Within rev-vdW-DF2, the reaction CH3OH* + I* → CH3O* + HI* on Mo(111) is found to have an O-H bond length in the transition state (breaking bond) of 2.21 Å, a transition-state H–I distance for the bond being formed of 1.71 Å, a ν‡ (magnitude of the imaginary frequency, fixed slab) of 113 1/cm, a net Bader charge of the adsorbate at the transition state of -0.59 e and a ZPE(TS) − ZPE(reactant state) of -0.17 eV.